Task: estimate the r2SCAN result for Ba₂Pt₆ZnSi (R3̄m).
Answer: ⟨ε2^inter⟩ (800–2500 nm) 27

Q: What does r²SCAN+rVV10 give for hydrogen fluoride (Cmcm)?
A: The E_hull is 46 meV/atom, the cohesive energy per atom is 3.24 eV per atom and the mass density is 2.00 g cm⁻³.
When it is measured, the density is 1.663 g/cm³ (orthorhombic, 148 K).

Q: What does r²SCAN+rVV10 give for Rb3HgNp3S8 (C2/m)?
A: The mean atoms-in-molecules (AIM) basin volume for Rb is 28.4 Å^3, the mean atoms-in-molecules (AIM) basin volume for Hg is 23.1 Å^3, the mean atoms-in-molecules (AIM) basin volume for Np is 19.9 Å^3 and the mean atoms-in-molecules (AIM) basin volume for S is 32.3 Å^3.

Q: What does r²SCAN+rVV10 give for Cs₂SrYbSb₂ (P4̄m2)?
A: The nearest-neighbour Sr–Sb distance is 3.23 Å, the nearest-neighbour Yb–Sb distance is 3.23 Å and the nearest-neighbour Cs–Sb distance is 3.87 Å.

Task: estimate the r2SCAN result for NbNiSn (F4̄3m).
Answer: optical reflectivity R at 450 nm 55 %, optical reflectivity R at 550 nm 61 %, optical reflectivity R at 633 nm 53 % and optical reflectivity R at 650 nm 51 %

Q: What does r²SCAN with spin–orbit coupling give for LiAgSnCl₆ (P3̄1c)?
A: The SOC-induced valence-band spin splitting is 0.00 meV, the spin-splitting parameter α of the valence band is 0.00 eV Å, the magnitude of the conduction-band spin splitting is 0.00 meV and the SOC-induced spin-splitting parameter α (conduction band) is 0.00 eV Å.

Q: What does r2SCAN give for Ba2Ag3Zn2 (Cmcm)?
A: The imaginary part of the interband dielectric function at 3 eV is 5.4 and the imaginary part of the interband dielectric function at 5 eV is 3.2.

Q: What does r²SCAN+rVV10 give for Rb₂UTaS₆ (R3̄m)?
A: The size of the spin moment per uranium atom with spin-orbit interaction included is 0.97 μ_B.